Calculated properties

FeIr₂B (space group Pnma, #62) by r²SCAN (remark: the magnetic order is undecided) => maximum local magnetic moment 2.98 μ_B, μ0M 0.00 T, magnitude of the spin polarization at the Fermi level 0.0 %, energetic preference for ferromagnetism over the lowest-lying alternative ordering -1 meV per magnetic atom
Gd₂Ru₃Ir₂Ga₉ (space group I4/mmm, #139) by r²SCAN => maximum local magnetic moment 7.09 μ_B, μ0M 0.73 T, magnitude of the spin polarization at the Fermi level 56 %, energetic preference for ferromagnetism over the lowest-lying alternative ordering 2 meV per magnetic atom
Rb₃GdF₆ (space group P2₁/c, #14) by r²SCAN (remark: the magnetic order is undecided) => maximum local magnetic moment 6.84 μ_B, μ0M 0.38 T, energetic preference for ferromagnetism over the lowest-lying alternative ordering 0.0 meV per magnetic atom
ThFe₂Co₃ (space group P6/mmm, #191) by r²SCAN => maximum local magnetic moment 2.78 μ_B, μ0M 1.22 T, magnitude of the spin polarization at the Fermi level 48 %, energetic preference for ferromagnetism over the lowest-lying alternative ordering 95 meV per magnetic atom